HSE run on orthorhombic KNaPdS2 in Cmc21, no. 36, (010) face, 16.5 Å film finished: calculated VBM–CBM gap = 1.29 eV
HISS+SOC run on Ca5Ag in P4/mmm, (101) surface, 11.0 Å film finished: density of states within about 0.2 eV of the Fermi energy = 0.907 states/eV per atom
GGA-PBEsol run on tetragonal CaPt7Bi2P2 in I4/mmm, no. 139, neutral V_P center, 24-atom cell finished: density of states within about 0.4 eV of the Fermi energy = 0.437 states/eV per atom
sX-LDA run on monoclinic In2AsPS2 in Pm, no. 6 finished: calculated VBM–CBM gap = 0.00 eV
r²SCAN run on hexagonal Ba3In3Ga2 in P63/mmc, no. 194 finished: cell length a = 6.263 Å, unit-cell parameter c = 14.90 Å
GGA-PBEsol run on tetragonal NbRuNiAl in I-4m2, no. 119 finished: density of states within about 0.4 eV of the Fermi energy = 0.671 states/eV per atom
DD-RSH-CAM run on trigonal In2GaAl3As6 in P3m1, no. 156 finished: calculated max. energy gap near EF = 1.325 eV, calculated E_gap (HOMO-LUMO) = 1.325 eV
HISS+SOC run on BaZn2Si2 in I4/mmm, (100) surface, 6.7 Å film finished: work function φ = 3.50 eV
GGA-PBEsol run on KRh2P2 in I4/mmm, (101) surface, 3.7 Å film finished: density of states within about 0.2 eV of the Fermi energy = 0.905 states/eV per atom
GGA-PBEsol run on Mg2RhGa in P63/mmc, neutral Rh interstitial, 32-atom cell finished: density of states within about 0.4 eV of the Fermi energy = 0.420 states/eV per atom
r²SCAN+SOC run on orthorhombic MgIrP in Pnma, no. 62, neutral H_i center, 24-atom cell, from the pure elements (remark: doubtful: it includes the strain energy of another functional's geometry) finished: defect formation enthalpy ΔHf = 0.81 eV
optB88-vdW run on CsMg2Zn2As3 in Pmmm, Li substituting for Zn, 1 in 8 (remark: doubtful: it includes the strain energy of another functional's geometry) finished: substitutional energy = -0.38 eV